tin dioxide [Pnma], using the TiO2 cell parameters | WC | theoretical band-gap energy 2.26 eV [lab value: unstrained SnO2 (tetragonal): band gap = 3.6 eV (bulk value)]
ZrIrCuZn [I-4m2] | HSE06 hybrid DFT | theoretical band-gap energy 0.00 eV
ordered GaSb0.25As0.75 [Cm] | r2SCAN meta-GGA | theoretical band-gap energy 0.18 eV [lab value: GaSb0.25As0.75 (alloy, F-43m): band gap = 1.08 eV (film, 300 K, photoemission)]
CsKAuSb [Ama2] | TPSS | theoretical band-gap energy 1.36 eV